Computed values

- gadolinium silver telluride GdAgTe2 (space group #113): r2SCAN, with PBEsol's ε∞ highest optical phonon frequency for q → 0 including the nonanalytic term 160 cm^-1, birefringence in the static limit 0.127
- strontium vanadium oxide Sr4V4O11 (space group #65): r2SCAN+U, with HSE06's ε∞ highest optical phonon frequency for q → 0 including the nonanalytic term 850 cm^-1, birefringence in the static limit 1.819
- defect chalcopyrite MnGa2Se4: r2SCAN+rVV10, with HSE06's ε∞ highest optical phonon frequency for q → 0 including the nonanalytic term 278 cm^-1
- Gd3AsO7 (space group #62): r2SCAN, with HSE06's ε∞ highest optical phonon frequency for q → 0 including the nonanalytic term 728 cm^-1, spectral width with ε′ < 0 between 770 and 1250 cm⁻¹ 0 cm^-1
- monoclinic CuMnO2: r2SCAN+U, with HSE06's ε∞ highest optical phonon frequency for q → 0 including the nonanalytic term 747 cm^-1, birefringence in the static limit 0.935
- magnesium nickel niobium oxide Mg2NiNb2O8 (space group #15): r2SCAN+U, with HSE06's ε∞ highest optical phonon frequency for q → 0 including the nonanalytic term 868 cm^-1
- Na4Mn3Sb2O10 (space group #2): r2SCAN+U, with HSE06's ε∞ highest optical phonon frequency for q → 0 including the nonanalytic term 681 cm^-1, birefringence in the static limit 3.213
- double perovskite Pr2NiMnO6: r2SCAN+U, with HSE06's ε∞ highest optical phonon frequency for q → 0 including the nonanalytic term 683 cm^-1, greatest of the three principal refractive indices 2.39
- zinc manganese titanium oxide ZnMnTi2O6 (space group #146): r2SCAN+U, with HSE06's ε∞ highest optical phonon frequency for q → 0 including the nonanalytic term 772 cm^-1, greatest of the three principal refractive indices 2.29
- NiGa2O4 (space group Imma): r2SCAN+U, with HSE06's ε∞ highest optical phonon frequency for q → 0 including the nonanalytic term 728 cm^-1, birefringence in the static limit 0.22
- gadolinium tungsten oxide Gd2W3O12 (space group #60): r2SCAN+U, with HSE06's ε∞ highest optical phonon frequency for q → 0 including the nonanalytic term 1013 cm^-1, birefringence in the static limit 0.0821
- wolframite-type MnMoO4 (space group #13): r2SCAN+U+rVV10, with HSE06's ε∞ highest optical phonon frequency for q → 0 including the nonanalytic term 872 cm^-1, birefringence in the static limit 1.123
- Fe-langasite Ba3Fe3SbSi2O14: r2SCAN+U, with HSE06's ε∞ highest optical phonon frequency for q → 0 including the nonanalytic term 1011 cm^-1
- FeAs2S4 (space group #62): r2SCAN, with PBEsol+U's ε∞ highest optical phonon frequency for q → 0 including the nonanalytic term 395 cm^-1, birefringence in the static limit 1.98
- manganese niobium chloride MnNbCl6 (space group #163): r2SCAN+U, with PBEsol+U's ε∞ highest optical phonon frequency for q → 0 including the nonanalytic term 352 cm^-1, greatest of the three principal refractive indices 1.94